Simulation summary

formula & space group & case & theory & remark & surface energy [J/m²] \\
\hline
Mn$_{4}$AlSi$_{3}$ & R3, No. 146 & (02-21)-oriented surface & r²SCAN & - & 1.93 \\
SrSn$_{2}$P$_{2}$ & R-3m, No. 166 & (0001)-oriented surface & r²SCAN & - & 0.18 \\
InSnBi & P6$_{3}$/mmc, No. 194 & (10-10)-oriented surface & r2SCAN+rVV10 & - & 0.50 \\
Ca$_{2}$Mg$_{2}$Cu$_{3}$Zn$_{12}$ & R-3m, No. 166 & (01-15)-oriented surface & r²SCAN & - & 1.08 \\
ZrTe$_{3}$ & P2$_{1}$/m, No. 11 & (001)-oriented surface & r2SCAN+D4 & - & 0.15 \\
Cs$_{4}$Te$_{3}$O$_{9}$ & C2, No. 5 & (110)-oriented surface & r²SCAN & - & 0.16 \\
Ag$_{2}$AuGe$_{2}$Si$_{3}$P$_{6}$ & Cm, No. 8 & (110)-oriented surface & r²SCAN & may be polar & 0.99 \\
RuBeP & Pnma & (012) surface & GGA-PBEsol & perhaps lowered by a distortion & 0.50 \\